{"formula": "ZrTaMo6", "sg": "Amm2", "xc": "HSEsol", "remark": "doubtful", "density of states within about 0.2 eV of the Fermi level [states/eV per atom]": 0.475}
{"formula": "Ir2Ni4Ga2C", "sg": "P4/mmm", "xc": "MACE-MPA-0 (machine-learned potential)", "volume [Å³ per atom]": 12}
{"formula": "Ba2HfO4", "sg": "I4/mmm", "xc": "HSE06", "elastic constant C33 [GPa]": 197.8, "elastic constant C44 [GPa]": 48.49, "Poisson's ratio (Hill average)": 0.275, "longitudinal speed of sound in a polycrystal [km/s]": 5.248, "transverse speed of sound in a polycrystal [km/s]": 2.926, "elastic Debye temperature [K]": 379.8}
{"formula": "Nb2FeIr", "sg": "P4/mmm", "xc": "MACE-MPA-0 (machine-learned potential)", "remark": "without LO-TO splitting", "top optical phonon [cm⁻¹]": 201}
{"formula": "ordered CdSe0.25Te0.25S0.5", "sg": "Amm2", "case": "-1.6% (100) biaxial strain", "xc": "HSE06@PBE", "computed band gap [eV]": 1.2}
{"formula": "Co2Al3", "sg": "P-3m1", "xc": "PBEsol", "density [g/cm³]": 4.961, "mean distance to the nearest neighbour [Å]": 2.400, "lattice constant a [Å]": 3.987, "lattice constant c [Å]": 4.833, "mean distance from the Al site to its first shell of neighbours [Å]": 2.593}
{"formula": "FeSi2C6P6", "sg": "P-31m", "xc": "rVV10", "shear modulus (Hill average) [GPa]": 16.98, "Young's modulus (Hill average) [GPa]": 43.24, "Poisson's ratio (Hill average)": 0.273, "longitudinal speed of sound in a polycrystal [km/s]": 4.969, "transverse speed of sound in a polycrystal [km/s]": 2.776}
{"formula": "OsSe2Br12", "sg": "C2/m", "xc": "r²SCAN", "largest spin moment on one atom [μB]": 1.338}